First-principles data

CsAlCl4(100) (Pnma) (top layer Cl, then Cs) was studied in r2SCAN+rVV10, where its filled surface-state position with respect to the VB maximum equals 0.28 eV and its direction-averaged surface stress (tensile positive) equals 0.1 N/m.